Calculated properties

Crystal	Symmetry	Case	Functional	Remark	Result	observed
Fe2Ni	P-3m1	-	PBEsol	-	magnetic moment 1.88 μ_B/atom	-
ordered GaP0.75As0.25	P-4m2	-0.8% equibiaxial strain in (001)	SevenNet-l3i5 (machine-learned potential)	-	total energy per atom referenced to zero strain 0.887 meV per atom; average of the two in-plane principal stresses (tension taken as positive) -0.831 GPa	-
ScYO3	R32	-	HSE06	-	calculated band gap 6.13 eV	ScYO3 (phase not stated): band gap 5.8 eV (film, co-sputtered on Ge)
HfZrTa2O8	P-4m2	-	PBE	-	V/N 11.0 Å³/atom	-
ordered PbGe0.5Si0.5	R3m	-	r2SCAN	-	density of states N(E) averaged over approximately E_F ± 0.2 eV 0.092 states/eV per atom	-
SrCaBi	I4/mmm	-	SevenNet-0 (machine-learned potential)	-	lowest Γ-point phonon frequency excluding acoustic modes (imaginary reported as negative) 34.78 cm-1	-
Al4SbP3	P-43m	-	HSE06@PBE	-	calculated band gap 1.22 eV	-
ordered GeS0.25Se0.75	Cm	-	PET-MAD-S 1.6 (machine-learned potential)	doubtful: it includes the strain energy of another functional's geometry	ΔH_f -0.19 eV atom⁻¹	-